{"formula": "Cu8Si", "sg": "I4/mmm", "case": "(110) face, 16.0 Å thick film", "xc": "PET-OMat-S (machine-learned potential)", "surface energy σ [J/m2]": 1.61}
{"formula": "Pd3Au2In2Sn", "sg": "R3m", "case": "(11-20) face, 8.8 Å thick film", "xc": "DFT-PBEsol", "remark": "doubtful: the cells may differ in a second way, such as a distortion that only some of them made, so their differences needn't come from the stated change", "surface energy σ [J/m2]": 0.90}
{"formula": "LaRuSbO6", "sg": "P312", "case": "(11-20) face, 7.9 Å thick film", "xc": "MACE-MPA-0 (machine-learned potential)", "surface energy σ [J/m2]": 1.07}
{"formula": "SrZnCl4", "sg": "I41/a", "case": "(001) surface, 10.7 Å film", "xc": "DFT-PBEsol", "surface energy σ [J/m2]": 0.21}
{"formula": "Fe8Zn", "sg": "I4/mmm", "case": "(100) face, 8.4 Å thick film", "xc": "PET-OMat-S (machine-learned potential)", "surface energy σ [J/m2]": 2.57}
{"formula": "BaAu2BiSb", "sg": "P4/nmm", "case": "(100) face, 9.9 Å thick film", "xc": "WC", "remark": "doubtful: it includes the strain energy of another functional's geometry", "surface energy σ [J/m2]": 0.58}
{"formula": "SrTiO3", "sg": "R-3", "case": "(10-11) surface, 8.9 Å film", "xc": "rigid-ion Morse (force field)", "surface energy σ [J/m2]": 1.02}
{"formula": "NiTe", "sg": "R3m", "case": "(11-20) surface, 5.2 Å film", "xc": "DFT (r2SCAN)", "surface energy σ [J/m2]": 0.54}
{"formula": "CaPtP", "sg": "P-6m2", "case": "(11-20) surface, 22.1 Å film", "xc": "r²SCAN+D3(BJ)+SOC", "remark": "doubtful: it includes the strain energy of another functional's geometry", "surface energy σ [J/m2]": 1.51}
{"formula": "WRh3", "sg": "P6_3/mmc", "case": "(10-10) face, 14.1 Å thick film", "xc": "PET-OMAD-S (machine-learned potential)", "surface energy σ [J/m2]": 2.58}
{"formula": "MgSc4AgZn2", "sg": "R-3m", "case": "(11-20) face, 11.9 Å thick film", "xc": "hybrid DFT (HSE06)", "remark": "doubtful: it includes the strain energy of another functional's geometry", "surface energy σ [J/m2]": 1.33}
{"formula": "ordered In0.25Al0.75P", "sg": "Cm", "case": "(010) face, 3.9 Å thick film", "xc": "HISS", "remark": "doubtful: it includes the strain energy of another functional's geometry", "surface energy σ [J/m2]": 0.73}
{"formula": "NdIrSi3", "sg": "I4mm", "case": "(100) surface, 4.2 Å film", "xc": "MACE-MPA-0 (machine-learned potential)", "surface energy σ [J/m2]": 1.22}
{"formula": "MnIr3", "sg": "Pm-3m", "case": "(111) face, 8.7 Å thick film", "xc": "DFT (LDA)", "remark": "doubtful: it includes the strain energy of another functional's geometry", "surface energy σ [J/m2]": 2.93}
{"formula": "Heusler ScCu2Ga", "sg": "Fm-3m", "case": "(110) surface, 6.5 Å film", "xc": "WC", "remark": "doubtful: it includes the strain energy of another functional's geometry", "surface energy σ [J/m2]": 1.77}
{"formula": "Fe5Pt4Pd", "sg": "P4/mmm", "case": "(110) surface, 7.6 Å film", "xc": "DFT-PBEsol", "surface energy σ [J/m2]": 2.49}